## the gas-phase reaction Ba(triaz)2 → Ba(triaz) + triaz, triaz: 1,3-diisopropyltriazenido
ωB97M-V//PBE0-D3(BJ) results
remark: not checked against measurements
bond dissociation enthalpy at 298 K: 402.1 kJ/mol
Gibbs energy of reaction at 298 K and 1 bar: 336 kJ/mol
Gibbs energy of reaction at 500 K and 1 bar: 287 kJ/mol
Gibbs energy of reaction at 700 K and 1 bar: 238 kJ/mol

## gas-phase reaction TeH(OSiMe3) → TeH + OSiMe3
ωB97M-V//PBE0-D3(BJ) results
remark: not checked against measurements; spin-orbit coupling is treated only roughly
bond dissociation enthalpy at 298 K: 254.2 kJ/mol
Gibbs energy of reaction at 298 K and 1 bar: 211 kJ/mol
Gibbs energy of reaction at 500 K and 1 bar: 180 kJ/mol
Gibbs energy of reaction at 700 K and 1 bar: 149 kJ/mol